formula  symmetry  system  functional  remark  result
ordered TiSi0.5Ge1.5  C2  -  r2SCAN  -  density of states within about 0.2 eV of the Fermi level 0.340 states/eV per atom; Drude plasma energy (mean over directions) 5.062 eV; resistivity times mean free path, ρλ (mean over directions) 13.80 10⁻¹⁶ Ω m²
BaY2O4  Fd-3m  -  r2SCAN+D3(BJ)-ATM  -  theoretical smallest direct gap 4.300 eV
SnPbGe3Si3  Pm  -  LDA  without LO-TO splitting  highest zone-center phonon 368 cm-1
HfZrSiP  R3m  -  r2SCAN  -  formation energy -0.98 eV/atom
MgGa4  I4/m  -  BLYP  -  volume 20.9 Å³/atom
CaSnF6  P312  at 4 GPa  LDA  -  volume 13.0 Å³/atom
Ba2CuO3  Immm  +0.5% uniaxial strain along [001]  r2SCAN  -  longest distance from Cu to its first shell of neighbours 2.055 Å; mean transverse strain -0.167 %
RuPd3  Pm-3m  -  HSE06  -  formation energy 0.24 eV/atom
MoRhP  P-62m  -  PBEsol  -  bulk modulus 269 GPa
Na2LaBiSe3S  Pm  -  optB88-vdW  -  volume 27.4 Å³/atom
ZnBiAsSe  R3m  -  HSE06  -  lowest optical phonon at the zone centre (negative if imaginary) 29.81 cm⁻¹
Sr2SeS5  P1  -  r2SCAN  -  mean distance from S to its nearest neighbour 2.139 Å